Computed values

- B5Ir3Mo2 (space group Imm2, orthorhombic), neutral V_{Ir} defect (4-fold site), relative to the pure elements, supercell of 50 atoms: MS1 (remark: doubtful: it includes the strain energy of another functional's geometry) formation energy 3.54 eV
- Ca3Si4Sr5 (space group Pm, monoclinic), neutral V_{Sr} defect (site 1 of 5), relative to the pure elements, supercell of 24 atoms: LDA (remark: doubtful: it includes the strain energy of another functional's geometry) formation energy 3.33 eV
- Ag2Br6NaSb (space group R3, rhombohedral), neutral Cu_{i} defect, relative to the pure elements, supercell of 30 atoms: PBEsol formation energy 1.70 eV
- NiCo2Te4 (space group I41/amd), neutral Ni interstitial, 28-atom cell, from the pure elements: r²SCAN+rVV10 (remark: doubtful: it includes the strain energy of another functional's geometry) formation energy 0.36 eV